Task: estimate the PBEsol with the coupling to phonons, with spin-orbit coupling result for Tl3Th in Pm-3m.
Answer: linear specific heat coefficient including spin-orbit effects 11.48 mJ/(mol K²)

Task: estimate the PBEsol with the coupling to phonons, with spin-orbit coupling result for OsSb3 in Im-3.
Answer: linear specific heat coefficient including spin-orbit effects 15.92 mJ/(mol K²)